amorphous InGaZnO4 quenched at 270 K/ps, O atom (bonded to 1 In and 2 Ga at 1.80 to 2.38 Å), defect-free, quenched sample 1
functional: r²SCAN with semicore states
remark: such values missed their lab check; a learned potential made the glass
¹⁷O quadrupole coupling constant (C_Q): 4.64 MHz